Computed values

DFT (r2SCAN) gives an O atom (bonded to 3 In at 2.00 to 2.09 Å) in underdense amorphous InGaZnO4 of density 4.75 g/cm³ (quenched sample no. 5, free of defects) (remark: such values missed their lab check; a learned potential made the glass) a ¹⁷O NMR quadrupolar coupling parameter C_Q of 5.06 MHz and a η_Q of 0.39.
DFT (r2SCAN) predicts that an O atom (bonded to 3 In and 1 Zn; 3.10 Å from the defect) at an O vacancy holding two H (charge 0; as two H on metals; the missing O was bonded to 2 In and 2 Zn; nearest metals Zn at 2.0 Å, In at 2.1 Å, In at 2.2 Å, Zn at 2.5 Å and Zn at 3.4 Å) in a-InGaZnO (In:Ga:Zn = 2:1:1) (remark: such values missed their lab check; a learned potential made the glass) has a ¹⁷O NMR quadrupolar coupling parameter C_Q of 1.34 MHz and a η_Q of 0.28.